First-principles data

formula	space group	system	method	remark	result
B5As3Sb2	C2	(100) slab, thickness t = 11.7 Å	HSE	-	valence band maximum below the vacuum level 5.7 eV
BaPdGe2	R-3m	(11-20) surface, 8.6 Å film	HSE	-	WF 3.2 eV
FePd3Ag	C2/m	-	PET-OMat-S (machine-learned potential)	doubtful: the cells may differ in a second way, such as a distortion that only some of them made, so their differences needn't come from the stated change	formation energy from the elements -0.1 eV atom⁻¹
Ti2IrGe2	C2/m	Zn substituting for Ge (4-fold site), 1 in 12	optB88-vdW	-	density of states within about 0.4 eV of the Fermi energy 0.650 states/eV per atom
HfZrNb2S8	C2/m	neutral missing S atom (site 4 of 4), 24-site supercell	vdW-DF	-	density of states within about 0.4 eV of the Fermi energy 0.565 states/eV per atom
Ba2IrPt3Ge4	P-4m2	substitutional Sr on the Ba site, site fraction 1/8	HSE12s	-	density of states within about 0.4 eV of the Fermi energy 0.414 states/eV per atom
LaRu2Ga2B	P4/mmm	Cd substituting for Ga, 1 in 8	r²SCAN+SOC	-	density of states within about 0.4 eV of the Fermi energy 0.353 states/eV per atom
LaPdGa2Si	Imm2	(100) slab, thickness t = 8.4 Å	HSE	-	calculated E_gap 0.0 eV